Computed values

We ran HSE06 on r²SCAN geometries on a Ga atom (bonded to 4 O; 2.90 Å from the defect) at an O vacancy (charge +2; the missing O was bonded to 1 Ga and 2 Zn; nearest metals Zn at 2.6 Å, Zn at 2.8 Å, Zn at 2.9 Å, Ga at 2.9 Å and Ga at 3.5 Å) in amorphous InGaZnO4 (remark: such values missed their lab check; a learned potential made the glass) and found that its quadrupole coupling C_Q of ⁷¹Ga is -35.3 MHz.
When a Ga atom (bonded to 4 O; 3.77 Å from the defect) at an O vacancy holding one H (charge +1; as H on metal; the missing O was bonded to 3 Ga; nearest metals Ga at 1.7 Å, Ga at 1.9 Å, Ga at 2.5 Å, Ga at 3.1 Å and Ga at 3.5 Å) in amorphous Ga2O3 is calculated with r2SCAN (remark: such values missed their lab check; a learned potential made the glass), the quadrupole coupling C_Q of ⁷¹Ga is -5.3 MHz and the field-gradient asymmetry η is 0.70.